Calculated properties

Formula & Space group & System & Theory & Result & experiment \\
\hline
Rh3In3Ge4 & Im-3m & - & r²SCAN & atomic volume 18.2 A^3/atom & - \\
S3 Y2 & Pnma & - & r2SCAN+rVV10 & decomposition energy (negative if stable) 6 meV/atom; cohesive energy (E_coh) 6.00 eV per atom & S3 Y2 (P21/m): cohesive energy = 5.91 eV per atom (heats of formation) \\
LiAlTi2O6 & R3 & - & r²SCAN & B0 181 GPa & - \\
In3SnO6 & R-3 & - & r²SCAN & atomic volume 14.1 A^3/atom & - \\
MoTc2Si & P42/mmc & (211) surface & r²SCAN & surface energy per unit area 2.29 J m-2 & - \\
Cu3 H1 Si1 & Pm-3m & - & GGA-PBEsol & B0 155 GPa & - \\
Be2 Co1 Cu1 O4 & R3m & - & r2SCAN+U & r2SCAN+U phonon thermal conductivity in the a direction at 300 K from Boltzmann transport theory 125.01 W/(m K); lattice contribution to the thermal conductivity along b at 300 K (Peierls–Boltzmann equation, r2SCAN with a Hubbard U correction) 125.01 W/(m K); r²SCAN+U Boltzmann transport lattice thermal conductivity κ_lat along [001] at 300 K 54.36 W/(m K); lattice thermal conductivity along the most conductive direction at 300 K (BTE, r2SCAN+U) 125.01 W/(m K); phonon mean free path at 50% cumulative lattice thermal conductivity at 300 K (BTE, r2SCAN+U) 100.8 nm; average κL at 300 K without isotope scattering (r2SCAN+U, phonon BTE) 104.33 W/(m K) & - \\
Bi1 Fe1 O6 Sr1 Ti1 & R3 & - & r2SCAN+U & largest atomic magnetic moment 3.97 Bohr magnetons; magnetisation μ0M 0.00 T; ferromagnetic stabilization energy relative to the lowest competing magnetic order -13.2 meV per magnetic atom & - \\